First-principles data

Task: estimate the binary-encounter-Bethe (BEB) theory on Hartree-Fock orbitals with an ωB97M-V threshold result for gaseous MnI2 (name: manganese diiodide) (remark: not checked against measurements; its ionization threshold is unsure; Hartree-Fock's electronic state may differ from DFT's).
Answer: total electron-impact ionization cross section at 10 eV 0.110 Å², total electron-impact ionization cross section at 12 eV 1.59 Å², total electron-impact ionization cross section at 15 eV 4.47 Å², total electron-impact ionization cross section at 20 eV 7.94 Å², total electron-impact ionization cross section at 30 eV 11.7 Å² and total electron-impact ionization cross section at 50 eV 13.7 Å²

Task: estimate the binary-encounter-Bethe (BEB) theory on Hartree-Fock orbitals with an ωB97M-V threshold result for gaseous TiCp2Cl2 (name: dichlorobis(cyclopentadienyl)titanium) (remark: not checked against measurements; Hartree-Fock's electronic state may differ from DFT's).
Answer: total electron-impact ionization cross section at 10 eV 0.430 Å², total electron-impact ionization cross section at 12 eV 1.69 Å², total electron-impact ionization cross section at 15 eV 4.96 Å², total electron-impact ionization cross section at 20 eV 11.3 Å², total electron-impact ionization cross section at 30 eV 20.7 Å² and total electron-impact ionization cross section at 50 eV 28.6 Å²